{"formula": "(112̄0) Hf₃NbAl₂C₂ surface", "sg": "P3m1", "case": "6.4 Å thick layer", "xc": "HSE06 hybrid DFT", "calculated energy gap [eV]": 0.0}
{"formula": "CoAsS", "sg": "Pca21", "lab value": "band gap 0.5 eV (cobaltite)", "xc": "HSEsol", "calculated energy gap [eV]": 1.7}
{"formula": "RuCo2CuAl4", "sg": "I4/mmm", "xc": "HSE06 hybrid DFT", "remark": "doubtful: it includes the strain energy of another functional's geometry", "enthalpy of formation [eV per atom]": -0.5}
{"formula": "CmO", "sg": "Fm-3m", "xc": "GGA-PBEsol", "remark": "not the ground state", "net magnetic moment μ [μ_B/atom]": 3.2}